Computed values

| crystal | space group | system | method | remark | result |
|---|---|---|---|---|---|
| C₆H₁₆I₂N₂Pd | #15 | - | rVV10 | - | electron band mass 1.06 m₀ |
| Ti2Cr | I4/mmm | -3% biaxial strain in the (001) plane | DFT-r2SCAN | - | electronic density of states near the Fermi level (within about 0.2 eV) 1.595 states/eV per atom; ⟨vF⟩ 2.507 10⁵ m/s; strain-induced change in total energy 23.07 meV/atom; mean biaxial stress (tension positive) -7.798 GPa |
| Cs₂NaMnH₆ (cesium sodium manganese hydride) | #164 | 120° spin spiral | CAM-B3LYP | - | largest local magnetic moment (spin contribution) 2.098 Bohr magnetons; energy relative to the ferromagnetically initialized state -0.029 meV per Mn atom |
| Pb3Zn3SeTe5 | P2/m | - | PET-OMAD-S (machine-learned potential) | - | mean atomic volume 27.0 Å³ per atom |
| CrNi₇ intermetallic | #123 | - | PET-OMat-S (machine-learned potential) | - | C44 132.1 GPa; ν_VRH 0.292; polycrystalline P-wave velocity 5.951 km s⁻¹; polycrystalline transverse sound velocity 3.225 km s⁻¹; Debye temperature derived from elastic moduli 484.1 K |
| Sr₂Pd₄As₃Pb | #115 | under biaxial strain of -0.75% in the (110) plane | DFT-r2SCAN | - | calculated bandgap 0.00 eV |
| Be₂Zn₃Se₃Te₂ | #160 | external pressure of 1 GPa | GW (G₀W₀@r2SCAN) | - | calculated lowest direct band-gap energy E_dir 2.260 eV |
| Au₂GeSe₃ | #36 | - | DFT-PBEsol | - | calculated bandgap 0.54 eV |
| Ru3Zn2Sn | P-3m1 | - | DFT-PBEsol | - | mean atomic volume 14.3 Å³ per atom |
| TiMn₂P₂ (titanium manganese phosphide) | #139 | - | BLYP | - | ΔHf -0.53 eV atom⁻¹ |
| BiGaO₂S | #99 | - | MACE-MPA-0 (machine-learned potential) | - | bulk modulus K 100 GPa |
| U₂Rh₂Ga intermetallic | #127 | - | DFT-HSE06 | - | electronic density of states near the Fermi level (within about 0.2 eV) 0.539 states/eV per atom; spin polarisation near the Fermi level 9.02 %; largest local magnetic moment (spin contribution) 1.838 Bohr magnetons |
| Cs₂Cd₂PBi | #99 | in the unit cell of Cs₂Cd₂AsBi | DFT-PBEsol | - | electronic density of states near the Fermi level (within about 0.2 eV) 0.079 states/eV per atom |
| Pd₂Au₈InSn intermetallic | #2 | ε_biax = -2.25% in the (001) plane, all other strains zero | DFT-PBEsol | doubtful | strain-induced change in total energy 19.52 meV/atom |
| NbFe₂Co₈ intermetallic | #12 | - | DFT-r2SCAN | - | calculated bandgap 0.00 eV |
| Co₃Ni₄ intermetallic | #139 | - | r2SCAN-L | - | calculated bandgap 0.00 eV |
| LaYAl₂O₆ (lanthanum yttrium aluminum oxide) | #44 | - | MACE-MPA-0 (machine-learned potential) | - | mean atomic volume 10.8 Å³ per atom |
| Sc₄In₃S (scandium indium sulfide) | #65 | - | DFT-r2SCAN | - | electronic density of states near the Fermi level (within about 0.2 eV) 0.549 states/eV per atom |
| Pt7Sn | Fm-3m | - | HSE03 | - | mean atomic volume 15.7 Å³ per atom |
| NiPt₂Cu₃ intermetallic | #47 | - | SevenNet-l3i5 (machine-learned potential) | - | ΔHf -0.12 eV atom⁻¹ |
| SrCaMgPAs | #36 | under biaxial strain of +2.4% in the (100) plane | DFT-r2SCAN | - | mean atomic volume 26.9 Å³ per atom |
| LiMgFeO3 | Imm2 | +1.5% uniaxial strain along [001] | DFT-PBEsol | doubtful: it relaxed to a cell whose proportions differ from the given one's by over 8% | mean atomic volume 9.0 Å³ per atom |
| HgZn3S4 | R3m | - | DD-r2SCANH | - | calculated lowest direct band-gap energy E_dir 2.163 eV |
| Pd3Ni3Ag2AuGa6 | R3 | - | TM | - | electronic density of states near the Fermi level (within about 0.4 eV) 0.480 states/eV per atom |